Computed values

With PBEsol ΔSCF on r2SCAN+rVV10 geometries, we obtain for a Cl atom (in Cl4Si2; bonded to Si, and to Hf of the surface; one of 2 alike) of reacted Si2Cl6 (split into Cl4Si2 (on Hf and O) and 2 × Cl (on Hf)) on bare, unpassivated ($\bar{1}$11) surface of the monoclinic polymorph of HfO$_2$ (coverage 0.76 per nm²) (remark: its lab check passed, but had no case like this; other products may be lower) a core-level Cl 2p3/2 binding energy (from the vacuum level of the adsorbate-free surface, calibrated to one measured line) of 205.71 eV.

With HSE06 ΔSCF on r2SCAN+rVV10 geometries, we obtain for a Cl atom (in Cl4Mo; bonded to Mo; one of 2 alike) of the adsorbed product of the step O-H* + MoCl5 → O-MoCl4* + HCl on (101)-oriented α-cristobalite SiO$_2$ with a single-silanol surface concentration of 4.9 × 10¹⁴ cm⁻² (coverage 0.61 per nm²) (remark: its lab check passed, but had no case like this; the product may have lower forms) a core-level Cl 2p3/2 binding energy (from the vacuum level of the adsorbate-free surface, calibrated to one measured line) of 205.50 eV.